Simulation summary

formula; symmetry; case; functional; V/N [A^3/atom]
ordered Mg0.5Zn0.5O; #166; (0001) biaxial strain, ε = +1.5%; DFT (PBE); 10